| compound | symmetry | theory | states at Fermi level [per eV per atom] |
|---|---|---|---|
| SnNi2Hf2 | Pmn21 | r²SCAN | 0.276 |
| HoVRu5Ge2 | P4/mmm | PBE | 0.89 |
| Au7Pt2Li3 | P4/mmm | r²SCAN | 0.28 |
| Pt2CaO4 | P42/mmc | r²SCAN | 0.645 |